Computed values

With PBEsol on HSE06 geometries, we obtain for a defect pair of an O interstitial and a P dopant on a Si site (O_i–P_Si) in alpha-quartz SiO2 (No. 154) (charge 0, spin 1/2, about C2 symmetry, nucleus: O with 1 Si at 1.61 Å and 1 P at 1.65 Å, 2.14 Å from the atom with the most spin, mean of 2 alike) an isotropic hyperfine interaction with the oxygen-17 nucleus of -12.1 MHz, a ¹⁷O anisotropic HFCC A_aniso (A∥ = A_iso + 2A_aniso) of -26.7 MHz, a ¹⁷O quadrupole coupling constant of -6.06 MHz and a ∫(ρ↑ − ρ↓) dV over the atom's Voronoi cell of 0.153 electrons. Calculations on a Ta dopant on an In site (Ta_In) in cubic InP (No. 216) (Δμi = 0 for all elements, relative to the elemental phases) with rev-vdW-DF2 with HSE06 band edges (remark: not checked against measurements) yield a formation energy ΔEf with the Fermi level at the center of the bandgap of 1.25 eV and a lowest-formation-energy charge state at midgap of 1 e. Calculations on the gas-phase ion-pair formation e⁻ + Ga(vinyl)2 → Ga(vinyl)⁺ + C2H3⁻ + e⁻ with r²SCAN-D4//ωB97X-D3(BJ) (remark: not checked against measurements) yield a thermochemical threshold at 0 K of 9.05 eV. With a collision-limit estimate on CCSD(T)//PBE0-D3(BJ), we obtain for the gas-phase reaction Fe(CO)4(PH3) → Fe(CO)3(PH3) + CO (remark: not checked against measurements; a ground state's spin is unsure; the program warned about an electronic state; a large T1 diagnostic) a common logarithm of an upper bound on the high-pressure-limit rate constant in s⁻¹ at 200 °C of 0.7, a common logarithm of an upper bound on the high-pressure-limit rate constant in s⁻¹ at 300 °C of 4.0 and a common logarithm of an upper bound on the high-pressure-limit rate constant in s⁻¹ at 400 °C of 6.4.